Simulation summary

PBEsol gives 1/2⟨111⟩ edge dislocation with an Cl interstitial in tungsten (Im-3m) (Burgers vector 1/2⟨111⟩, line along ⟨112⟩, glide plane (110), one defect per 7.7 Å of line) a distance of the lowest-energy site from the dislocation core centre of 1.5 Å.